Computed values

AuPd4Ni (space group Pmmm, no. 47) was studied in r2SCAN + SOC, where its orbital moments (spins along c, Ni) equals 0.071 μB, its orbital moments (spins along c, Au) equals 0.014 μB, its orbital moments (spins along b, Ni) equals 0.076 μB and its orbital moments (spins along b, Au) equals 0.019 μB.